Computed values

Within LC-ωPBE-D3(BJ)/SMD//B3LYP-D4, the aqueous cleavage of the Si-O bond of Si-OH at a corner of the cage Si4O6, whose other corners bear H (a cluster model of SiO2) by acid hydrolysis with H3O⁺ (3 extra explicit H2O, [etchant] = 1 M, associative pathway) (remark: this method missed its lab check; probably too high, as the hydronium must stay beside the bond) is found to have a Gibbs energy ΔG at 25 °C of the third intermediate (an adduct) referenced to infinitely separated reactants of 61.0 kJ/mol, a ΔG‡ of TS4 (Si–O bond scission) measured from the separated reactants at 25 °C of 72.2 kJ/mol and a ΔG of the product complex vs. separated reactants (25 °C) of 34.5 kJ/mol.